Calculated properties

Formula, System, Method, Remark, Result
single gas-phase pair of neutral Re and Hg atoms, "energies in the center-of-mass system, classical scattering by the repulsive branch of the lowest state identified", scalar-relativistic PBE0, not checked against measurements, diffusion cross-section Q⁽¹⁾ at E = 100 eV 5.79 Å²; diffusion cross-section Q⁽¹⁾ at E = 300 eV 3.79 Å²; diffusion cross-section Q⁽¹⁾ at E = 1000 eV 2.26 Å²; diffusion cross-section Q⁽¹⁾ at E = 3000 eV 1.33 Å²
single gas-phase pair of neutral Ga and Bi atoms, "energies in the center-of-mass system, classical scattering by the repulsive branch of the lowest state identified", scalar-relativistic Hartree-Fock, not checked against measurements, diffusion cross-section Q⁽¹⁾ at E = 100 eV 4.92 Å²; diffusion cross-section Q⁽¹⁾ at E = 300 eV 3.19 Å²; diffusion cross-section Q⁽¹⁾ at E = 1000 eV 1.83 Å²; diffusion cross-section Q⁽¹⁾ at E = 3000 eV 1.00 Å²
an isolated pair of neutral Nb and Au atoms, "lowest electronic state found, classical scattering by the repulsive part of the potential, by centre-of-mass energy", scalar-relativistic LDA, not checked against measurements, diffusion cross-section Q⁽¹⁾ at E = 100 eV 5.09 Å²; diffusion cross-section Q⁽¹⁾ at E = 300 eV 3.39 Å²; diffusion cross-section Q⁽¹⁾ at E = 1000 eV 2.00 Å²; diffusion cross-section Q⁽¹⁾ at E = 3000 eV 1.12 Å²
single gas-phase pair of neutral Cr and La atoms, "energies in the center-of-mass system, classical scattering by the repulsive branch of the lowest state identified", scalar-relativistic LDA, not checked against measurements, diffusion cross-section Q⁽¹⁾ at E = 100 eV 4.09 Å²; diffusion cross-section Q⁽¹⁾ at E = 300 eV 2.66 Å²; diffusion cross-section Q⁽¹⁾ at E = 1000 eV 1.47 Å²; diffusion cross-section Q⁽¹⁾ at E = 3000 eV 0.780 Å²
single gas-phase pair of neutral Ar and Ag atoms, "energies in the center-of-mass system, classical scattering by the repulsive branch of the lowest state identified", scalar-relativistic Hartree-Fock, not checked against measurements, diffusion cross-section Q⁽¹⁾ at E = 100 eV 4.10 Å²; diffusion cross-section Q⁽¹⁾ at E = 300 eV 2.47 Å²; diffusion cross-section Q⁽¹⁾ at E = 1000 eV 1.33 Å²; diffusion cross-section Q⁽¹⁾ at E = 3000 eV 0.649 Å²
single gas-phase pair of neutral N and Si atoms, "energies in the center-of-mass system, classical scattering by the repulsive branch of the lowest state identified", scalar-relativistic CCSD(T), not checked against measurements; the basis may hold a barely bound electron too tightly, diffusion cross-section Q⁽¹⁾ at E = 3000 eV 0.156 Å²
single gas-phase pair of neutral Kr and Au atoms, "energies in the center-of-mass system, classical scattering by the repulsive branch of the lowest state identified", scalar-relativistic ωB97M-V, not checked against measurements, diffusion cross-section Q⁽¹⁾ at E = 100 eV 5.11 Å²; diffusion cross-section Q⁽¹⁾ at E = 300 eV 3.32 Å²; diffusion cross-section Q⁽¹⁾ at E = 1000 eV 1.91 Å²; diffusion cross-section Q⁽¹⁾ at E = 3000 eV 1.05 Å²
an isolated pair of neutral S and As atoms, "lowest electronic state found, classical scattering by the repulsive part of the potential, by centre-of-mass energy", scalar-relativistic Hartree-Fock, not checked against measurements, diffusion cross-section Q⁽¹⁾ at E = 100 eV 3.61 Å²; diffusion cross-section Q⁽¹⁾ at E = 300 eV 2.06 Å²; diffusion cross-section Q⁽¹⁾ at E = 1000 eV 1.03 Å²; diffusion cross-section Q⁽¹⁾ at E = 3000 eV 0.489 Å²
single gas-phase pair of neutral Y and Tc atoms, "energies in the center-of-mass system, classical scattering by the repulsive branch of the lowest state identified", scalar-relativistic CCSD(T), "not checked against measurements; less sure, as one determinant describes the pair poorly", diffusion cross-section Q⁽¹⁾ at E = 100 eV 4.50 Å²; diffusion cross-section Q⁽¹⁾ at E = 300 eV 3.00 Å²; diffusion cross-section Q⁽¹⁾ at E = 1000 eV 1.71 Å²; diffusion cross-section Q⁽¹⁾ at E = 3000 eV 0.891 Å²
single gas-phase pair of neutral Li and Cs atoms, "energies in the center-of-mass system, classical scattering by the repulsive branch of the lowest state identified", scalar-relativistic PBE0, not checked against measurements, diffusion cross-section Q⁽¹⁾ at E = 100 eV 2.57 Å²; diffusion cross-section Q⁽¹⁾ at E = 300 eV 1.28 Å²; diffusion cross-section Q⁽¹⁾ at E = 1000 eV 0.528 Å²; diffusion cross-section Q⁽¹⁾ at E = 3000 eV 0.208 Å²
single gas-phase pair of neutral Zn and Bi atoms, "energies in the center-of-mass system, classical scattering by the repulsive branch of the lowest state identified", scalar-relativistic MP2, not checked against measurements, diffusion cross-section Q⁽¹⁾ at E = 100 eV 4.80 Å²; diffusion cross-section Q⁽¹⁾ at E = 300 eV 3.14 Å²
single gas-phase pair of neutral Cr and Sb atoms, "energies in the center-of-mass system, classical scattering by the repulsive branch of the lowest state identified", scalar-relativistic LDA, not checked against measurements, diffusion cross-section Q⁽¹⁾ at E = 100 eV 4.53 Å²; diffusion cross-section Q⁽¹⁾ at E = 300 eV 2.79 Å²; diffusion cross-section Q⁽¹⁾ at E = 1000 eV 1.45 Å²; diffusion cross-section Q⁽¹⁾ at E = 3000 eV 0.763 Å²
single gas-phase pair of neutral Ne and Ba atoms, "energies in the center-of-mass system, classical scattering by the repulsive branch of the lowest state identified", scalar-relativistic PBE0, not checked against measurements, diffusion cross-section Q⁽¹⁾ at E = 100 eV 3.58 Å²; diffusion cross-section Q⁽¹⁾ at E = 300 eV 2.13 Å²; diffusion cross-section Q⁽¹⁾ at E = 1000 eV 1.07 Å²
single gas-phase pair of neutral Kr and Pt atoms, "energies in the center-of-mass system, classical scattering by the repulsive branch of the lowest state identified", scalar-relativistic r2SCAN, not checked against measurements, diffusion cross-section Q⁽¹⁾ at E = 100 eV 4.96 Å²; diffusion cross-section Q⁽¹⁾ at E = 300 eV 3.26 Å²; diffusion cross-section Q⁽¹⁾ at E = 1000 eV 1.88 Å²; diffusion cross-section Q⁽¹⁾ at E = 3000 eV 1.03 Å²
single gas-phase pair of neutral Si and Pb atoms, "energies in the center-of-mass system, classical scattering by the repulsive branch of the lowest state identified", scalar-relativistic CCSD(T), not checked against measurements, diffusion cross-section Q⁽¹⁾ at E = 100 eV 4.23 Å²; diffusion cross-section Q⁽¹⁾ at E = 300 eV 2.62 Å²
single gas-phase pair of neutral Na and P atoms, "energies in the center-of-mass system, classical scattering by the repulsive branch of the lowest state identified", scalar-relativistic MP2, not checked against measurements, diffusion cross-section Q⁽¹⁾ at E = 100 eV 2.40 Å²; diffusion cross-section Q⁽¹⁾ at E = 300 eV 1.34 Å²; diffusion cross-section Q⁽¹⁾ at E = 1000 eV 0.593 Å²; diffusion cross-section Q⁽¹⁾ at E = 3000 eV 0.234 Å²